Computed values

formula  symmetry  case  functional  smallest cobalt–cobalt separation at maximum stress between atoms that were neighbours at zero strain [Å]  d_max(Co–Co) at peak stress over the neighbour pairs of the undeformed lattice [Å]  smallest aluminum–aluminum separation at maximum stress between atoms that were neighbours at zero strain [Å]  d_max(Al–Al) at peak stress over the neighbour pairs of the undeformed lattice [Å]  d_min(Co–Al) at peak stress (neighbor pairs of the unstrained lattice) [Å]  d_max(Co–Al) at peak stress over pairs that are neighbors at zero strain [Å]
CoAl  Pm-3m  in shear on (123) along [-1-11], other stresses relaxed  r2SCAN meta-GGA  2.62  3.33  2.62  3.33  2.43  2.58